Calculated properties

reaction Ir(CH2CHCH2)(CO)3(g) + 17/2 O3(g) → Ir(s) + 3 CO2(g) + 3 CO(g) + 17/2 O2(g) + 5/2 H2O(g) by ωB97M(2) with measured sublimation enthalpies (remark: the same calculation in ωB97M-V missed its lab check) => ΔH(298 K) of reaction -32.71 eV
MoF₆/SiH(CH₃)₃ process for Mo, MoF₆(g) + 6 SiH(CH₃)₃(g) → Mo(s) + 6 SiF(CH₃)₃(g) + 3 H₂(g) by CCSD(T) with measured sublimation enthalpies => ΔH(298 K) of reaction -9.77 eV
WO₂Cl₂(g) + H₂(g) → W(s) + O₂(g) + 2 HCl(g) by ωB97M-V with measured sublimation enthalpies (remark: this method missed its lab check) => ΔH(298 K) of reaction 4.71 eV
reaction Ru(EtCp)(dmpd)(g) + 13/3 HCHO(g) → Ru(s) + 7 C2H2(g) + 13/3 CO(g) + 22/3 H2(g), dmpd: 2,4-dimethylpentadienyl by CCSD(T) with measured sublimation enthalpies => ΔH(298 K) of reaction 15.33 eV
the reaction Ni(acac)2(g) + SiH3Cl(g) → NiSi(s) + 2 Hacac(g) + HCl(g), Hacac: acetylacetone (enol), acac: acetylacetonate by ωB97M(2) with measured sublimation enthalpies and rev-vdW-DF2's formation energy of the solid (remark: the same calculation in ωB97M-V missed its lab check) => ΔH(298 K) of reaction -0.37 eV
the reaction Pt(CH3)2(cod)(g) + 45/2 O3(g) → Pt(s) + 10 CO2(g) + 13/2 H2(g) + 45/2 O2(g) + 5/2 H2O(g), cod: 1,5-cyclooctadiene by ωB97M(2) with measured sublimation enthalpies (remark: the same calculation in ωB97M-V missed its lab check) => ΔH(298 K) of reaction -89.03 eV
reaction Ru(CO)₅(gas) + 2 Al(C₂H₅)₃(gas) ⟶ RuAl₂(solid) + 6 C₂H₄(gas) + 5 CO(gas) + 3 H₂(gas) by ωB97M-V with measured sublimation enthalpies and rev-vdW-DF2's formation energy of the solid (remark: this method missed its lab check) => ΔH(298 K) of reaction 4.46 eV
the reaction MoI4(g) + 4 SiH3N(CH3)2(g) → MoSi2(s) + 4 CH3NCH2(g) + 2 SiI2(g) + 8 H2(g) by ωB97M(2) with measured sublimation enthalpies and rev-vdW-DF2's formation energy of the solid (remark: the same calculation in ωB97M-V missed its lab check) => ΔH(298 K) of reaction 4.55 eV